DFT results

## Fe2Sb (space group P4/nmm)
r²SCAN results
energy of formation: 0.04 eV/atom

## FeOF (space group Cmmm)
r2SCAN+U results
computed band gap: 0.98 eV

## GaCo4Fe7(1 2 -1) slab (space group P-1)
r²SCAN results
surface energy: 2.43 J/m2

## Ta2N (space group P-31m)
r²SCAN results
bulk modulus: 302 GPa
experiment: Ta2N (phase not stated): bulk modulus 360 GPa

## ZnK2GeO4 (space group Pca21)
HSE results
computed band gap: 4.82 eV

## Pt9Rh3La4 (space group Pm-3m)
r²SCAN results
remark: the magnetic order is undecided
net moment: 0.17 μB/atom

## IrSr4H12 (space group Im-3m)
a learned potential, on a structure that the potential relaxed and DFT didn't results
volume by a learned potential, on a structure that it relaxed and DFT didn't: 12.10 Å³ per atom
formation energy by a learned potential, on a structure that it relaxed and DFT didn't: -0.400 eV per atom
energy above rivals by a learned potential, on a structure that it relaxed and DFT didn't: 189 meV per atom

## FeGd2SbO7 (space group Imma)
r2SCAN+U results
density: 7.30 g/cm³
energy above competing phases: -7 meV/atom

## Te4S5 (space group C2)
r2SCAN+rVV10 results
density: 4.37 g/cm³
energy above competing phases: 33 meV/atom
cohesive energy: 2.79 eV/atom

## HfRhK3Sb3F24 (space group Pmm2)
HSE results
computed band gap: 3.27 eV

## CuPt2Sr3(1 0 1) slab (space group Pnma)
r²SCAN results
work function: 2.57 eV

## GaKS2 (space group C2/c)
HSE results
volume: 25.3 Å³/atom

## W3La2O12 (space group C2/c)
r²SCAN results
volume: 15.2 Å³/atom

## Pt4Co5Mn (space group Cmcm)
r²SCAN results
net moment: 1.50 μB/atom

## Sr2NaSi2PN6 (space group P21/c)
GGA-PBEsol results
volume: 13.2 Å³/atom

## Sc2Pd6B (space group R-3m), (01-12) surface
r²SCAN results
surface energy: 1.68 J/m2